Computed values

According to hybrid DFT (HSE06), a Sc–F defect pair (Sc(Si)–F(C)) in 4H-SiC (ground-state structure at each charge state q) (remark: not checked against measurements) has a relaxation volume in charge state +2 with the Fermi level at the valence band maximum of 10.9 Å3, a relaxation volume (charge state +2, electron reservoir at the CBM) of 11.6 Å3, a biaxial strain coefficient of the formation energy ((001) plane, tensile strain positive) in charge state +2, Fermi energy at the valence-band maximum of -390 meV/%, a rate of change of the formation energy with uniaxial-stress tensile strain along [100], q = +2, Fermi energy at the valence band edge, lowest value over orientations of -162 meV/% and a formation energy change per unit tensile strain under [100] uniaxial stress, highest value over orientations, q = +2, E_F at the valence band maximum of -149 meV/%.